1. zinc-blende AgBr: the relaxation of a second structure type (r²SCAN) computed KS band gap in the NaCl structure 1.29 eV